Q: What does PBEsol on r2SCAN geometries give for amorphous Ni₅₅W₄₅ with one Ni atom replaced by V (averaged over sites) (remark: not checked against measurements; a learned potential made the glass; only 1 site gave a value; sites were chosen for an easy hop of the host's atom)?
A: The migration barrier into a neighboring Ni vacancy is 0.16 eV.

Q: What does r²SCAN give for Ni-site B in amorphous Ni₆₀Nb₄₀ (averaged over sites) (remark: not checked against measurements; a learned potential made the glass; only 2 sites gave a value; sites were chosen for an easy hop of the host's atom)?
A: The migration barrier into a neighboring Ni vacancy is 0.49 eV.